{"formula": "YRhTe", "sg": "#216", "case": "p-type carriers", "xc": "r²SCAN+SOC", "remark": "The undoped crystal's own electrons and holes change the coefficient by 10 μV/K or more up to 10¹⁹ per cm³ at 900 K, and the second set's often at heavier doping and lower temperature too. Those values hang on the gap, and on giving electrons and holes the same relaxation time. r2SCAN usually makes a gap too narrow. HSE06 gives these bands a gap of 0.79 eV", "S at carrier concentration 1e+18 cm⁻³ and T = 300 K [μV/K]": 374, "S at carrier concentration 1e+19 cm⁻³ and T = 300 K [μV/K]": 192, "S at carrier concentration 1e+20 cm⁻³ and T = 300 K [μV/K]": 74, "S at carrier concentration 1e+21 cm⁻³ and T = 300 K [μV/K]": 30}